Simulation summary

Task: estimate the GGA-PBEsol result for La3YNi4O10 (Pm) (remark: doubtful).
Answer: hole eff. mass (directional harmonic avg.) 5.707 m_0

Q: What does r2SCAN meta-GGA give for a (100) slab of Zr5NbC5 (C2/m, #12) (t_film = 14.7 Å)?
A: The WF is 3.3 eV.